compound  space group  case  theory  remark  result
bare monoclinic HfO2(-111)  -  ordered monolayer of the carboxylic acid C7H5F9O2 (R-COOH → RCOO* + H*, R = 1H,1H,2H,2H-perfluorohexyl, H* on a surface anion), 2.29 molecules per nm², 1 per cell  rev-vdW-DF2  this kind of calculation missed its lab check; such tilts were far too large  chain tilt θt away from the perpendicular to the surface 62 °
near-interface V_O in a ZrO₂/SiO₂/Si(001) heterostructure  -  2.3 Å into the amorphous SiO2 from interface 3, the second interface of SiO2 with ZrO2, at a site bonded to 2 Si, Fermi level at the VBM of Si, against O2 molecules  HISS  one site in one model; not checked against measurements  ΔEf, charge state 0 6.05 eV
excess Re atom in non-crystalline Ti₃₇Al₂₇C₃₆  -  relaxed from the largest voids, mean over sites  PBEsol on r2SCAN geometries  the same calculation in r2SCAN missed its lab check; a learned potential made the glass; an estimate, as the glass settled further at some sites; single hops understate the barrier to diffusion  solution energy at the easiest hop's saddle against bulk Re 1.41 eV
Zn/Sn co-doped rocksalt GaN with 12.5% Zn and 12.5% Sn on the cation sites  -  stress-free, one quasi-random Ga36Zn6Sn6N48 cell  r²SCAN  not checked against measurements  a lattice parameter 4.289 Å
one chlorine atom on suspended defect-free monolayer 1H-MoS₂  -  -  HSE06-D3(BJ) on r2SCAN+rVV10 geometries  r2SCAN+rVV10 missed the one such barrier measured; bonds of the sheet break open; new bonds form within the sheet; partly strain, at r2SCAN+rVV10's lattice constant  energy of the membrane-crossing transition state relative to the separated atom and sheet 6.79 eV; permeation transition-state energy relative to ½ Cl₂ 8.10 eV
bilayer of GaSe-type GaInS2 (S-Ga-In-S from the bottom) on GaSe-type GaInS2 (S-In-Ga-S from the bottom) sliding from AbbA BccB to AbbA CaaC stacking  -  sites lettered from the bottom, anions in capitals  rev-vdW-DF2  not checked against measurements; this method probably binds layers somewhat too strongly  Eb 15.67 meV/Å²; sliding barrier ΔE 17.10 meV per unit cell; barrier height per unit area along the sliding path 1.416 meV/Å²
a-InGaO (In:Ga = 3:1)  -  O atom (of a hydroxyl; neighbours Ga at 2.11 Å (which has 6 O), In at 2.27 Å (6 O), In at 2.57 Å (6 O); H at 0.974 Å; 0.97 Å from the defect) at interstitial H (charge +1; as a hydroxyl; nearest metals Ga at 2.4 Å, In at 2.6 Å, In at 2.7 Å, In at 2.8 Å and In at 3.1 Å)  r2SCAN with a full core hole  such values missed their lab check; a learned potential made the glass  chemical shift of the O K absorption edge onset vs. the same atom with the defect absent 1.75 eV; E_centroid(with defect) − E_centroid(without defect) for the same atom's O K-edge absorption 0.79 eV
unpassivated clean InN(112̄0) surface  -  reaction GaCl3(g) → GaCl2* + Cl* (dissociative adsorption; GaCl2 goes to the In atom and Cl to the N atom) at two bonded surface atoms (bare In and bare N), 1.40 nm² cell  r2SCAN+rVV10  not checked against measurements  E_ads of the unreacted molecule (negative = bound) -3.64 eV
zincblende InP  F4̄3m  phosphorus antisite on the indium site neighboring a phosphorus antisite on the indium site, charge +1, spin 1/2, about C1 symmetry, nucleus: P with 3 P at 2.24 to 2.27 Å, part of the defect, 5.02 Å from the atom with the most spin  HSE  this charge is never the stable one  local spin population from Voronoi analysis 0.003 electrons; l = 1 component of the spin population in the atom's PAW sphere 0.001 electrons
amorphous In-Ga-Zn oxide (In:Ga:Zn = 4:1:1)  -  In atom (bonded to 6 O; 3.66 Å from the defect) at an O vacancy holding one H (charge -1; as H on metal; the missing O was bonded to 4 In; nearest metals In at 1.6 Å, In at 2.0 Å, In at 2.3 Å, In at 2.7 Å and In at 3.8 Å)  r²SCAN  not checked against measurements; a learned potential made the glass; it may ionize in a larger cell; metals trap two of the electrons, and in HSE06 such forms are almost never as stable as charge +1; without the cell's charged background, about 0.2 eV higher per unit of positive charge; with the core hole its sign may differ  In 1s XPS binding energy shift (initial-state approximation) referenced to the mean of all In sites in the defect-free film -0.27 eV; initial-state In 1s core-level binding energy shift relative to the same atom in the defect-free structure -0.42 eV
Be solute atom at the Σ3 (111) symmetric tilt grain boundary about [11̄0] in fcc Cu  -  one solute atom per 0.66 nm²  RPBE  the same calculation in r2SCAN missed its lab check  minimum segregation energy over all sites, relative to a substitutional site in bulk Cu (negative if bound) -0.01 eV
a-In–Ga–Zn–O with cation ratio In:Ga:Zn = 1:1:2  -  Zn atom (bonded to 5 O; 3.17 Å from the defect) at an O vacancy (charge +2; the missing O was bonded to 2 Ga and 1 Zn; nearest metals Zn at 2.6 Å, Ga at 2.9 Å, Ga at 3.0 Å, Zn at 3.1 Å and Zn at 3.2 Å)  r²SCAN  such values missed their lab check; a learned potential made the glass; includes a lasting rearrangement of the glass  ⁶⁷Zn C_Q -27.7 MHz; asymmetry ηQ of the quadrupole coupling tensor 0.89
the aqueous cleavage of the Si-O bond of Si(CF3)(OH)2-OSiH3 (a cluster model of a low-k film or a silane's monolayer) by HF  -  3 further explicit waters, etchant at 1 mol/L, an alternative to the lowest path found, associative path  LC-ωPBE-D3(BJ)/SMD//B3LYP-D4  this method missed its lab check  largest free energy barrier at 25 °C measured from the reactants or any preceding minimum 37.6 kJ mol⁻¹
hydroxylated (1̄11) face of monoclinic-phase ZrO₂ bearing 4.5 bridging OH groups per square nanometer  -  I atom (bonded to Si, and to Zr of the surface; accepting 2 H bonds from O) of intact adsorbed SiH2I2, coverage 0.75 per nm²  PBEsol ΔSCF on r2SCAN+rVV10 geometries  its lab check passed, but had no case like this; at best metastable, as a reacted form is lower; a bond of the surface opens  binding energy Eb of the iodine 3d5/2 level with respect to the vacuum level of the surface without adsorbates (calibrated to one measured line) 623.71 eV
Ta  Im-3m  N migration by the interstitial mechanism, under 1 bar of N2, as if the solution stayed dilute and no compound formed  PBEsol + harmonic transition-state theory on rescaled r2SCAN geometries and vibrations  the same calculation in r2SCAN missed its lab check on diffusivities; beyond the dilute limit, so only a formal value  log₁₀[Φ/(atoms m⁻¹ s⁻¹)] at 100 °C 35.1; log₁₀[Φ/(atoms m⁻¹ s⁻¹)] at 400 °C 27.5; log₁₀[Φ/(atoms m⁻¹ s⁻¹)] at 800 °C 24.1
IrO2  P42/mnm  rutile-type structure, in shear on (001) along [010], other stresses relaxed  r²SCAN  run without spin, though a magnetic state lies lower at the highest stress  d_min(Ir–O) at peak stress (neighbor pairs of the unstrained lattice) 1.96 Å; largest separation of initially neighbouring iridium and oxygen atoms at the highest stress reached 2.10 Å
amorphous In-Ga-Zn oxide (In:Ga:Zn = 3:1:2)  -  O atom (bonded to 2 In, 1 Ga and 1 Zn; 3.43 Å from the defect) at an O vacancy holding two H (charge +2; as one H on metal and a hydroxyl; the missing O was bonded to 4 In; nearest metals In at 2.1 Å, In at 2.3 Å, In at 2.3 Å, In at 2.6 Å and Ga at 3.5 Å)  r²SCAN  such values missed their lab check; a learned potential made the glass  NQCC C_Q for ¹⁷O 2.36 MHz; asymmetry ηQ of the quadrupole coupling tensor 0.49
diamond(100)-(2×1), with one H on each dimer atom  -  etch step (*C)2(*CH)CH → the surface without it + CH2(g) (CH2 leaving, with its neighbour's H), 1.01 nm² cell  ωB97M-V//r2SCAN+rVV10  not checked against measurements  energy change of the step to separated products, at the best site found 11.47 eV
the reactant complex of the gas-phase ligand exchange NbBr5 + SiH(CH3)3 → NbHBr4 + SiBr(CH3)3  -  singlet  ωB97X-D3(BJ)  -  S_rel (298 K, 1 bar, separated reactants as zero) -156.7 J/(mol K); Nb–Si distance for the extra bond between the two reactants 3.46 Å; MBO of the extra Nb–Si bond between the two reactants 0.14; Hirshfeld fragment charge (first reactant) -0.10 e
gas-phase oxidative addition Ir(hfac)(CO) + N2H4 → Ir(hfac)(NH2)2(CO)  -  hfac: hexafluoroacetylacetonate  PBE0-D3(BJ)//ωB97X-D3(BJ)  the same calculation in ωB97M-V missed its lab check on transition metals' reaction enthalpies  ΔHr(T = 298 K) -223.0 kJ mol⁻¹
a Ga dangling bond (backed by three N) near the interface of SiO2 on the polar faces of Al0.25Ga0.75N  -  0.6 Å into the Al0.25Ga0.75N from interface 1, the metal face, (0001), of Al0.25Ga0.75N against SiO2, total charge 0, reaction: among the atoms of Ga-H + HCl, a step that breaks Ga-O, Ga-H and Cl-H and forms Al-Cl and H-H  r2SCAN+rVV10  one path at one site in one model; an end point may not be fully relaxed; may include a change elsewhere in the stack; the path dips below its end; not checked against measurements  energy difference between final and initial states, E_f − Ei -1.21 eV
reaction MoO2(acac)2* + O* → MoO2(acac)* + CH3C(O)2CHC(CH3)O* on Mo(321)  -  acac: acetylacetonate  harmonic transition-state theory on r2SCAN+rVV10//rev-vdW-DF2  the same calculation in rev-vdW-DF2 missed its lab check on barriers; a lower path, on which other bonds change too, may exist; the barrier may be far too high, as the path may not begin at the reactant's lowest pose; only an estimate, as no saddle converged  log10 of the forward rate coefficient in s⁻¹ per surface site at 200 °C, for unit coverages of the reactants -12.1; log10 of the forward rate coefficient in s⁻¹ per surface site at 300 °C, for unit coverages of the reactants -7.8; log10 of the forward rate coefficient in s⁻¹ per surface site at 400 °C, for unit coverages of the reactants -4.8; log10 kb (s⁻¹ per site, unit coverages) at 300 °C -12.8
Ni2Si  Pnma  Mn on Si's site  r²SCAN  not checked against measurements  heat of solution of manganese (references: bulk Mn and bulk Si) 1.10 eV
a-InZnO (In:Zn = 1:1)  -  Zn atom (bonded to 4 O; 3.95 Å from the defect) at interstitial H (charge +1; as a hydroxyl; nearest metals Zn at 2.5 Å, Zn at 2.6 Å, Zn at 2.6 Å, In at 2.6 Å and In at 2.8 Å)  r²SCAN  not checked against measurements; a learned potential made the glass; without the cell's charged background, about 0.2 eV higher per unit of positive charge; with the core hole its sign may differ  Zn 1s XPS binding energy shift (initial-state approximation) referenced to the mean of all Zn sites in the defect-free film 0.16 eV; initial-state Zn 1s core-level binding energy shift relative to the same atom in the defect-free structure 0.30 eV